Mg3ZnSi2 (Pn-3m) by PET-OMat-S (machine-learned potential) → E_f -0.07 eV per atom
SnSi7 (P3m1), +3.6% (0001) biaxial strain by GFN1-xTB (tight binding) → E_strained − E_unstrained 26.26 meV/atom, mean in-plane normal stress in the tension-positive convention 4.690 GPa
CdYSn2 (P4/mmm) by r²SCAN → lowest optical phonon frequency at Γ (imaginary shown as negative) 76.17 cm⁻¹
YPd (Cmcm) by HSEsol → lowest optical phonon frequency at Γ (imaginary shown as negative) 94.29 cm⁻¹
WSTe (P3m1) by rVV10 → lowest optical phonon frequency at Γ (imaginary shown as negative) 18.55 cm⁻¹
Al3Co2 (P-3m1) by GGA-PBEsol → c33 312.2 GPa, c44 81.60 GPa, polycrystalline Poisson's ratio ν (Hill average) 0.262, polycrystalline longitudinal sound velocity 7.285 km/s, polycrystalline shear wave velocity 4.138 km/s, Debye temperature from elastic wave velocities 577.9 K
CsCl-type CoAl, +2.4% shear deformation between [110] and [001] by HISS → computed Eg 0.00 eV [observed: unstrained CoAl (Pm-3m): band gap 0 eV (metallic, no gap)]
Hf2SiO (P63/mmc), +1% (0001) biaxial strain by r²SCAN → electronic density of states near the Fermi level (within about 0.2 eV) 0.279 states/eV per atom, E_strained − E_unstrained 2.171 meV/atom, mean in-plane normal stress in the tension-positive convention 2.368 GPa
KGaH (R-3m) by r²SCAN → atomic volume 21.6 Å³ per atom
MnIn (Pm-3m) by GGA-PBEsol (remark: not the ground state) → electronic density of states near the Fermi level (within about 0.4 eV) 1.135 states/eV per atom, frequency of the highest optical mode at Γ in the computed cell 188.2 cm⁻¹, maximum spin magnetic moment on a single atom 3.435 Bohr magnetons
CuAl2 (Cmcm), on the lattice of RhAl2 by BEEF-vdW → electronic density of states near the Fermi level (within about 0.2 eV) 0.378 states/eV per atom
TiWCAs (P-6m2) by r²SCAN-L → electronic density of states near the Fermi level (within about 0.2 eV) 0.421 states/eV per atom
Mg2Hg3S4Te (R3m) by r²SCAN (remark: doubtful: the gap is so narrow that the bands may be crossed or inverted) → computed Eg 0.02 eV
PdGe (R-3m) by HSE → electronic density of states near the Fermi level (within about 0.2 eV) 0.341 states/eV per atom, mean magnitude of the group velocity on the Fermi surface 10.60 10⁵ m/s
CdI2-type VI2 (P-3m1), +1.5% [1-100] uniaxial strain by DFT-LDA → lowest optical phonon frequency at Γ (imaginary shown as negative) 96.37 cm⁻¹
TiAg2Al (Fm-3m) by mBEEF → atomic volume 16.3 Å³ per atom